monoclinic hafnia, substitutional Al impurity at the Hf site, charge 0, spin 1/2, about C1 symmetry, nucleus: O with 1 Al at 1.93 Å and 2 Hf at 2.02 to 2.04 Å, 2.66 Å from the atom with the most spin
functional: PBEsol on HSE06 geometries
remark: a lower, rearranged state exists
¹⁷O isotropic hyperfine coupling constant: -1.83 MHz
electron–nuclear dipolar coupling constant T for ¹⁷O (A∥ = A_iso + 2T): -8.16 MHz
CQ(¹⁷O): -0.32 MHz
local spin population from Voronoi analysis: 0.050 electrons

gas-phase ion-pair formation e⁻ + Rh(acac)(C2H4) → Rh(C2H4)⁺ + acac⁻ + e⁻, acac: acetylacetonato
functional: B2GP-PLYP-D3(BJ)//ωB97X-D3(BJ)
remark: not checked against measurements
thermodynamic threshold (T = 0 K): 7.93 eV

HN(CH3)2 adsorbed on W(110)
functional: detailed balance with unit sticking on RPBE//rev-vdW-DF2
remark: the same calculation in rev-vdW-DF2 missed its lab check on binding energies
log10 of the thermal desorption rate constant k_des in s⁻¹ at 200 °C: 11.9
log10 of the thermal desorption rate constant k_des in s⁻¹ at 300 °C: 12.8
log10 of the thermal desorption rate constant k_des in s⁻¹ at 400 °C: 13.3

adsorbate-free Cu(111) against model SiOCH (methylated a-SiO2, 2.8 Si-bound CH3 and 1.4 OH per square nanometre), initial uptake of bis(ethylcyclopentadienyl)ruthenium after the inhibitor 3-hexyne (100 Pa; a layer with a one-molecule gap in each cell wherever it stays), precursor at 10 Pa
functional: transition-state theory on rev-vdW-DF2//r²SCAN+rVV10 (no better than guessing on published processes)
remark: this method missed its lab check on sticking probabilities; first steps on ideal surfaces, not a film's selectivity; one patch of a glass that a learned potential made; the slab may have a lower form; this approach missed its lab check on selectivity; uptake on Cu(111) is rough; uptake on SiOCH may be too high
log10 of the relative uptake rate on Cu(111) versus SiOCH at 250 °C: 5.7

gas-phase ion-pair formation e⁻ + SbH2(vinyl) → SbH(vinyl)⁺ + H⁻ + e⁻
functional: r²SCAN-D4//ωB97X-D3(BJ)
remark: not checked against measurements
thermodynamic threshold (T = 0 K): 9.84 eV

ruthenium metal (space group P6_3/mmc, hexagonal), (0 1 -1 12) face, unreconstructed, vicinal to (0001)
functional: LDA on rescaled PBEsol geometries
remark: not checked against measurements
surface formation energy: 3.43 J m-2

pristine m-WO3(001), ordered monolayer of the carboxylic acid C5H10O2 (R-COOH → RCOO* + H*, R = butyl, H* on a surface anion), 3.69 molecules per nm², 2 per cell
functional: r²SCAN+rVV10 on rev-vdW-DF2 geometries
remark: not checked against measurements; protons moved, so the layer isn't quite the equation's product
grafting energy per molecule from the vapour onto the ungrafted surface (favourable when negative): -1.59 eV

surface reaction CHNH2_ads → NH2_ads + CH_ads on NiSi2(111), Si termination
functional: rev-vdW-DF2
TS C···N distance (bond cleavage): 2.21 Å
abs(ν_imag) at the TS, rigid slab: 334 cm^-1
net Bader charge of the adsorbate at the transition state: -1.37 e
change in forward activation energy on including zero-point energy: -0.10 eV